## bare Cu(111) versus methylated amorphous SiO2 (a model of SiOCH), with 2.8 Si-CH3 and 1.4 OH per nm², initial uptake of TiBr4 with no inhibitor, precursor at 10 Pa
transition-state theory on r²SCAN+rVV10 (no better than guessing on published processes) results
remark: this method missed its lab check on sticking probabilities; first steps on ideal surfaces, not a film's selectivity; one patch of a glass that a learned potential made; the slab may have a lower form; this approach missed its lab check on selectivity; uptake on Cu(111) is rough
log10[uptake rate on Cu(111) / uptake rate on SiOCH] at 250 °C: 4.0